Sr4ScHO5 (I-4) was studied in DFT-r2SCAN, where its E_form equals -2.84 eV atom⁻¹.
triclinic Bi1 F1 Sn2 (P1) was studied in r2SCAN+rVV10, where its E_form equals -0.85 eV atom⁻¹.